When hafnium tantalum boride (HfTaB4) (P6/mmm) is calculated with DFT (r2SCAN), the 11 component of the elastic stiffness tensor in Voigt notation is 621 GPa, the 12 component of the elastic stiffness tensor in Voigt notation is 109 GPa, the 13 component of the elastic stiffness tensor in Voigt notation is 164 GPa, the 33 component of the elastic stiffness tensor in Voigt notation is 465 GPa and the 44 component of the elastic stiffness tensor in Voigt notation is 259 GPa.
We ran DFT (r2SCAN) on Nb2V3Ni (P63/mmc) and found that its 11 component of the elastic stiffness tensor in Voigt notation is 296 GPa, its 12 component of the elastic stiffness tensor in Voigt notation is 153 GPa, its 13 component of the elastic stiffness tensor in Voigt notation is 142 GPa, its 33 component of the elastic stiffness tensor in Voigt notation is 362 GPa and its 44 component of the elastic stiffness tensor in Voigt notation is 72.7 GPa.